Calculated properties

When Al₂S₄Te in C2/m (shear strain of +3% between the [010] and [100] directions) is calculated with SevenNet-l3i5+D3(BJ) (machine-learned potential) (remark: doubtful: it relaxed to a cell whose proportions differ from the given one's by over 8%), the ΔE vs. the undeformed cell is 0.548 meV atom⁻¹ and the shear stress component is 0.257 GPa.
We ran optB88-vdW on Mo₅Nb₃ in Imm2 and found that its DOS within ~0.2 eV of EF is 0.531 states/eV per atom.
We ran AM05 on cubic O₃SrTa ((110) plane strained biaxially by +3%) and found that its DOS within ~0.2 eV of EF is 0.236 states/eV per atom, its ΔE vs. the undeformed cell is 19.62 meV atom⁻¹ and its average in-plane stress (tensile positive) is 8.112 GPa.
When C₄H₈I₄Sn in P4̄2₁c is calculated with HSE06+D3(BJ), the theoretical smallest direct gap is 4.158 eV.